Simulation summary

Calculations on the reaction O(surface) + H2S(g) → S(surface) + H2O(g) on initially bare tetragonal SrTiO3(001), TiO2-ended, after replacing 9.9 O per nm² by S (1.21 nm² surface cell) with r²SCAN+rVV10 (remark: not checked against measurements; a rebuilt layer, which a real surface needn't reach) yield a ΔE_r averaged over coverage from 0 to this value of 0.16 eV and a ΔE_r averaged over the coverage interval starting at 7.4 nm⁻² and ending at this coverage of 0.14 eV.

Calculations on F on O's site next to In on Hf's site in monoclinic HfO2 (P21/c) (charge -1, spin 1/2, on the O site with 3 Hf at a mean 2.08 Å, about C1 symmetry) with DD-PBE0 on HSE06 geometries (remark: this charge is never the stable one) yield a net unpaired spin on all fluorine atoms combined of 0.06 electrons, a net unpaired spin on all hafnium atoms combined of 0.14 electrons, a net unpaired spin on all indium atoms combined of 0.41 electrons and a net unpaired spin on all oxygen atoms combined of 0.39 electrons.

Calculations on the reaction O-H* + O-AlH2(NEtMe2)* → (O)2AlH(NEtMe2)* + H2 (later ligand exchange; following O-H* + AlH3(NEtMe2) → O-AlH2(NEtMe2)* + H2; the grafted Al is bonded to one O and one OH of the surface) on hydroxylated α-Al2O3(0001), with 15.3 bridging OH per nm² (1.37 nm² cell) with transition-state theory on rev-vdW-DF2//r²SCAN+rVV10 (remark: r2SCAN+rVV10 missed its lab check on barriers) yield a decimal log of the per-second rate constant for surmounting the reaction barrier at 100 °C of 7.2, a decimal log of the per-second rate constant for surmounting the reaction barrier at 200 °C of 8.4, a decimal log of the per-second rate constant for surmounting the reaction barrier at 300 °C of 9.3 and a decimal log of the per-second rate constant for surmounting the reaction barrier at 400 °C of 9.8.

With r²SCAN molecular dynamics, we obtain for a recoiling Mo atom in MoS2 (2H polytype, bonded to 6 S, 150-atom cell at 0 K, at r2SCAN+rVV10's lattice, kicked along [-1 0.5 0.5 0.29], 24° from pointing at a bonded neighbour, on a line that passes 1.0 Å from the S atom 2.2 Å ahead) a max. PKA displacement (E_PKA = 6.91 eV) of 0.82 Å, a max. PKA displacement (E_PKA = 11.9 eV) of 1.68 Å, a max. PKA displacement (E_PKA = 14.3 eV) of 2.01 Å, a max. PKA displacement (E_PKA = 17.2 eV) of 2.47 Å, a max. PKA displacement (E_PKA = 18.8 eV) of 2.79 Å and a max. PKA displacement (E_PKA = 20.6 eV) of 3.70 Å.

Calculations on the reactant complex of the gas-phase ligand exchange PtH(CH3)(cod) + AlH3 → PtH2(cod) + AlH2(CH3) (singlet; cod: 1,5-cyclooctadiene) with ωB97X-D3(BJ) yield a d(Pt–C) for the bond broken by the reaction of 2.07 Å, a Pt–C Mayer BO (bond cleaved in the reaction) of 0.92, a d(Al–H) for the bond broken by the reaction of 1.78 Å, an Al–H Mayer BO (bond cleaved in the reaction) of 0.51, a r_Pt–H (bond formed during the reaction) of 1.78 Å and a Mayer bond index of the Pt-H bond that the reaction creates of 0.40.

With HSE06 on r²SCAN geometries, we obtain for cubic BN (F-43m) with Se/(Se+N) = 3.12% (2.7×10²¹ cm⁻³) (neutral dopants in a periodic supercell, undoped r2SCAN lattice parameters, without SOC) (remark: not checked against measurements) a change in energy with doping of the lowest level arising from valence band edge splitting of -1.234 eV, a spectral weight of the lowest sublevel of the split valence band edge of 10 %, a doping-induced shift of the second-lowest VBM-derived level of 0.167 eV and a spectral weight carried by the second-lowest component of the split valence band maximum of 88 %.

Calculations on the reaction Ni(Me-amd)2* → Ni(Me-amd)* + Me-amd* on Al/Ni-terminated NiAl(110) precovered with 5.5 C2H5 per nm² (1.64 nm² cell, Me-amd: N,N'-dimethylacetamidinate) with rev-vdW-DF2 (remark: this method missed its lab check on clean surfaces' barriers; the barrier may be far too high, as the path may not begin at the reactant's lowest pose; counts from the reactant's rearranged layer; the top may be too high, as its layer is in a higher form than the reactant's; the search may have missed a lower arrangement of the layer; the barrier may be far too high, as the top wasn't joined to the reactant; getting through the layer probably has a higher barrier; no saddle, as the path falls straight to the products) yield a maximum energy along the proposed reaction path, relative to the gas-phase reactant of 0.22 eV.

With r²SCAN+rVV10, we obtain for the ligand transfer F* + SnCl4 → Cl* + SnFCl3, which hands Cl to the added Al atom (originally bonded to 5 F) on α-AlF3(01-12) with one added AlF3 unit (1.92 nm² cell) a zero-point vibrational energy correction to the barrier from the adsorbed state of -0.03 eV, a ΔZPE‡ (separated reactants → TS) of 0.00 eV, a ΔZPE of adsorption before reaction of 0.03 eV and a zero-point contribution to the reaction energy with reactants and products both at infinite separation of -0.01 eV.

With HSE06 on r²SCAN geometries, we obtain for a Zn atom (bonded to 4 O; 3.24 Å from the defect) at an O vacancy holding one H (charge -1; as H on metal; the missing O was bonded to 4 Zn; nearest metals Zn at 1.7 Å, Zn at 1.8 Å, Zn at 2.3 Å, Zn at 3.2 Å and Zn at 3.4 Å) in amorphous In-Zn-O with In:Zn = 1:2 (remark: such values missed their lab check; a learned potential made the glass; it may ionize in a larger cell; metals trap two of the electrons, and in HSE06 such forms are almost never as stable as charge +1; includes a lasting rearrangement of the glass) a zinc-67 quadrupolar coupling C_Q of 6.4 MHz.

With r²SCAN+rVV10 on rescaled PBEsol geometries, we obtain for the (301) surface plane of cobalt (Co) (Fm-3m, #225) (stepped surface with (100) terraces, unreconstructed) (remark: not checked against measurements) a workfunction of 4.34 eV. Experiment gives Co (fcc, Fm-3m) a work function of 5 eV.

With GGA-PBEsol, we obtain for O atoms randomly occupying interstitial sites in zirconium disilicide (ZrSi2) (Cmcm, #63) (N_defects/N_sites = 5.9/100) a density ρ of 4.88 g/cm3 and a volume change relative to the perfect crystal with the same number of lattice sites (uncertainty at least 0.5 percentage points) of 4.5 %.

With r²SCAN, we obtain for an unsupported (100) film with a thickness of 0.69 nm, made of Al2 Sc1 (Fd-3m, #227) (7-layer slab, Al-terminated on both sides) (remark: the relaxation wasn't fully converged; magnetic here, unlike the bulk, perhaps spuriously; functionals differ widely on its moments) a max. site magnetic moment of 0.28 μB, an algebraically smallest magnetic moment on any atom (largest moment defined as positive) of 0.00 μB and a Σμ_i over all atoms in the 11-atom cell of 0.74 μB.

With TASK, we obtain for an O vacancy with 2 N in place of 2 O beside it near the interface of amorphous HfO2 on monolayer MoS2 (1.1 Å into the amorphous HfO2 from interface 1) (remark: one site in one model; shallow levels aren't counted; involves a charge at which two N have bonded as N2 or its anion; the defect moves or rebonds away from this site; includes a wider rearrangement of the stack) a ground-state charge for an electron chemical potential at the VBM of monolayer MoS2 of 6 e and an energetically most favourable defect charge with the Fermi level at the CB edge of a single MoS2 layer of 0.00 e.

Calculations on the aqueous reaction Si(OH)2(CH3)(OSiH3) + H2O2 → Si(OH)2(OCH3)(OSiH3) + H2O (undissociated molecules at 1 mol/L in pure water, no explicit solvent) with ωB97M-V/SMD//B3LYP-D4 (remark: checked against only a few measurements) yield a Gibbs free energy change for the reaction at 25 °C of -326.9 kJ mol⁻¹ and a reaction electronic energy of -343.6 kJ mol⁻¹.

With r²SCAN ΔSCF on r²SCAN+rVV10 geometries, we obtain for an N atom (in C10H31N5Ta, which has no bond to the surface; bonded to 2 C and Ta; N-C 1.44 to 1.45 Å, N-Ta 2.02 Å) of reacted Ta(NMe2)5 (turned into C10H31N5Ta (with H from the slab, with no bond to the surface)) on Ru(0001) with 1 ML of H in fcc sites (at a coverage of 0.99/nm²) (remark: not checked against measurements; other products may be lower) an initial-state part of the N 1s shift (relative to N bonded to 2 C and Ta in gaseous Ta(NMe2)5, a mean over 5 such atoms, after adding the adsorbate-free surface's work function) of 2.80 eV.

With HSE, we obtain for Be on Ga's site next to Fe on Ga's site in wurtzite GaN (P63mc) (charge -1, spin 5/2, about C1 symmetry, nucleus: Ga with 4 N at 1.94 to 1.96 Å, 3.24 Å from the atom with the most spin) a C_Q(⁶⁹Ga) of 2.47 MHz, an electric field gradient asymmetry parameter of 0.58, a Voronoi spin population of the atom of 0.009 electrons, a s-projected spin magnetization within the atom's PAW sphere of 0.002 electrons, a spin-up minus spin-down p occupation in the atom's PAW sphere of 0.004 electrons and a d-projected spin magnetization within the atom's PAW sphere of 0.003 electrons.